Calculated properties

We ran ωB97X-D3(BJ) on the gas-phase Si(OCH₃)₄···AlCl₃ adduct formed prior to ligand exchange to SiCl(OCH₃)₃ and Al(CH₃O)Cl₂ (S = 0) and found that its Al-O distance (bond that the reaction forms) is 1.88 Å and its Al-O Mayer bond order (bond that the reaction forms) is 0.61. We ran ωB97X-D3(BJ) on the product complex of the gas-phase ligand exchange Cu(P(CH3)3)(acac) + Al(CH3)3 → Cu(P(CH3)3)(CH3) + Al(acac)(CH3)2 (singlet; acac: acetylacetonate) and found that its Al-O distance (bond that the reaction forms) is 1.84 Å and its Al-O Mayer bond order (bond that the reaction forms) is 1.37.